When KBaFe2O6 in P4/mmm is calculated with DFT (r2SCAN), the lead of parallel spins over the best other order is 77 meV per magnetic atom. We ran r²SCAN+U on NaV2F5 in I4mm and found that its lead of parallel spins over the best other order is -363 meV per magnetic atom. When KLiMn2O4 in C2/m is calculated with r²SCAN+U+rVV10, the lead of parallel spins over the best other order is -50.2 meV per magnetic atom. When LiGdO2 in Pnma is calculated with DFT (r2SCAN), the lead of parallel spins over the best other order is -4.3 meV per magnetic atom. When CrWO3F3 in P1 is calculated with r²SCAN+U, the lead of parallel spins over the best other order is -6 meV per magnetic atom. When FeOsO4 in Pnc2 is calculated with r²SCAN+U, the lead of parallel spins over the best other order is -90 meV per magnetic atom. We ran r²SCAN+U on VB3O6 in P-1 and found that its lead of parallel spins over the best other order is -102 meV per magnetic atom. When AgCo2SeCl3 in P2221 is calculated with DFT (r2SCAN), the lead of parallel spins over the best other order is -50 meV per magnetic atom. We ran r²SCAN+U on TlCrVCl6 in C2/m and found that its lead of parallel spins over the best other order is -58 meV per magnetic atom. When manganese(II) chromate in Pca21 is calculated with r²SCAN+U, the lead of parallel spins over the best other order is 16 meV per magnetic atom. We ran DFT (r2SCAN) on Ba2AgFeO4 in P4/mmm and found that its lead of parallel spins over the best other order is -221 meV per magnetic atom. We ran r²SCAN+U on Mn2AlOsO6 in R3 and found that its lead of parallel spins over the best other order is -132 meV per magnetic atom. When KZrTe2 in R3m is calculated with r²SCAN+rVV10, the lead of parallel spins over the best other order is -1 meV per magnetic atom. When CrOsO4 in Pnc2 is calculated with r²SCAN+U, the lead of parallel spins over the best other order is -166 meV per magnetic atom. We ran r²SCAN+rVV10 on MnO(OH) in Pmn21 and found that its lead of parallel spins over the best other order is -65.7 meV per magnetic atom. We ran r²SCAN+rVV10 on Na2RuIrO6 in R-3 and found that its lead of parallel spins over the best other order is -227 meV per magnetic atom.